Calculated properties

We ran r2SCAN+rVV10 on O adatom on a freestanding 2H-MoS2 monolayer (remark: not checked against measurements) and found that its zero-charge defect formation energy, O2 gas reservoir is -0.57 eV.
When Ni_W in free-standing monolayer 2H-WSe2 is calculated with HSE06 (remark: a hybrid suits the metal reservoir poorly; a lower bound, as the guest's own compounds aren't counted; not checked against measurements), the energy of formation when neutral, tungsten-rich, taking nickel from its fcc crystal is 3.68 eV and the energy of formation when neutral, selenium-rich, taking nickel from its fcc crystal is 1.73 eV.